Computed values

| formula | symmetry | case | method | remark | E_form [eV] |
|---|---|---|---|---|---|
| selenium | P3121, no. 152 | neutral H_i center, 27-site supercell, all Δμ = 0 relative to the elemental phases | PBE+D3(BJ) | doubtful: it includes the strain energy of another functional's geometry | 1.0 |
| CdZn3O4 | P3m1 | neutral Zn-on-Cd antisite, 32-atom cell, from the pure elements | GGA-PBE | doubtful: it includes the strain energy of another functional's geometry | -1.6 |